Calculated properties

CaCd3Se2Te2 [P3m1] / MS0 / E_form: -0.74 eV atom⁻¹
ordered Hg0.75Zn0.25S [Amm2], Imm2 order / BEEF-vdW (remark: doubtful: it includes the strain energy of another functional's geometry) / E_form: -0.22 eV atom⁻¹
CaI4Tl2 [C2/m] / HSE (remark: doubtful: it includes the strain energy of another functional's geometry) / E_form: -1.23 eV atom⁻¹
MgSn3O4 [I4mm] / SevenNet-0+D3(BJ) (machine-learned potential) / E_form: -1.61 eV atom⁻¹
InLaZn [P63mc] / r²SCAN / E_form: -0.61 eV atom⁻¹
MoSbF6 [R-3] / r²SCAN / E_form: -2.47 eV atom⁻¹
AgAuO2 [Cmcm] / r²SCAN (remark: doubtful: it includes the strain energy of another functional's geometry) / E_form: -0.09 eV atom⁻¹
Zn3PbHg2S6 [P1] / HSE / E_form: -0.60 eV atom⁻¹
AuSb3Sn2 [Cc] / PET-OMat-S (machine-learned potential) / E_form: -0.01 eV atom⁻¹
SrCuSe2 [P4/mmm] / HSE (remark: doubtful: it includes the strain energy of another functional's geometry) / E_form: -1.09 eV atom⁻¹
Sr4Sb2S [I4/mmm] / GGA-PBEsol / E_form: -1.27 eV atom⁻¹
As3N5 [C2/c] / vdW-DF-C09 (remark: doubtful: it includes the strain energy of another functional's geometry) / E_form: 0.87 eV atom⁻¹
Al2CNTi4 [P-31m] / GGA-PBEsol / E_form: -1.03 eV atom⁻¹
MnFe [R-3m] / TM (remark: doubtful) / E_form: 0.12 eV atom⁻¹
PY5 [R-3m] / DFT-LDA (remark: doubtful: it includes the strain energy of another functional's geometry) / E_form: -0.44 eV atom⁻¹
Cs3Se4Ta [I-42m] / MACE-MPA-0 (machine-learned potential) / E_form: -1.08 eV atom⁻¹